Calculated properties

zinc-blende AlP in F-43m, substitutional Ta impurity at the Al site, defect charge of +2
functional: r2SCAN
distance of the tantalum atom from its nominal lattice position: 0.01 angstrom